First-principles data

Formula, Symmetry, Case, Method, Remark, Result
ordered CdTe0.5S0.5, "P4/mmm, No. 123", -, GGA-PBEsol, -, density of states within about 0.2 eV of the Fermi energy 0.220 states/eV per atom; average band velocity magnitude at E_F 5.489 10⁵ m/s
ordered Sn0.5Si0.5, "F-43m, No. 216", -, GGA-PBEsol, -, volume per atom 26.9 A^3/atom
Li5SbO, "F-43m, No. 216", -, MACE-MPA-0 (machine-learned potential), -, enthalpy of formation -0.88 eV/atom
In3Ga2Al3N8, "P3m1, No. 156", -, GGA-PBE, -, unit-cell edge length a 3.312 Å; length of lattice vector c 21.71 Å; theoretical density 5.452 g/cm^3; average nearest-neighbor distance 1.975 Å; shortest Al nearest-neighbour distance 1.880 Å; maximum distance from Al to its first-shell neighbors 1.991 Å
AuAg3, "R-3m, No. 166", -, revPBE+D3(BJ), -, density of states within about 0.2 eV of the Fermi energy 0.253 states/eV per atom; average band velocity magnitude at E_F 13.38 10⁵ m/s
GePbCSn, "R3m, No. 160", -, PET-OMAD-S (machine-learned potential), doubtful: it includes the strain energy of another functional's geometry, enthalpy of formation 0.83 eV/atom
Zr2Nb3C2N3, R3m, at 12 GPa, r²SCAN, -, calculated band-gap energy 0.00 eV
BaCeO2F2, "R3m, No. 160", "+1% equibiaxial strain in (10-10), other strain components zero", GGA-PBE, -, energy difference ΔE with respect to the unstrained lattice 1.408 meV atom⁻¹; average of the two in-plane principal stresses (tension taken as positive) 1.763 GPa